Computed values

Crystal & Space group & Theory & Remark & Mixing energy relative to Hf₃S₂Se₂Te₂ and Zr₃S₂Se₂Te₂ in the C2 structure [meV atom⁻¹] \\
\hline
Hf2ZrS2Se2Te2 & C2 & LDA & doubtful: it includes the strain energy of another functional's geometry & 0.820 \\